First-principles data

transition-state theory on optB88-vdW//r2SCAN+rVV10 run on a-SiO₂ with a surface OH coverage of 4.1 per nm², reaction O-[C4H12NSi]* + MoCp2H2 → O-MoH(C5H5)2* + [C4H12NSi]H (MoCp2H2 = bis(cyclopentadienyl)dihydridomolybdenum) at a full inhibitor layer of bis(dimethylamino)dimethylsilane (bound by SiMe2(NMe2)2 + H* → SiC4H12N* + C2H7N; 2.1 per nm²), less one molecule per cell,, A = 1.45 nm², P = 10 Pa (remark: not checked against measurements; an unconfirmed saddle; one patch of a glass that a learned potential made; the reference layer relaxed to a lower form; the slab has a lower form; with estimated vibrations) finished: log10 of the forward rate constant from the adsorbed state (s⁻¹) at 250 °C = -14.2